Computed values

Ba$_{2}$TcH$_{6}$ [Fm$\bar{3}$m] by r2SCAN → volume 15 Å³/atom
LaTaO4 [P21/c] by r2SCAN → mean Bader charge (La) 2.21 e, mean Bader charge (Ta) 3.04 e, mean Bader charge (O) -1.31 e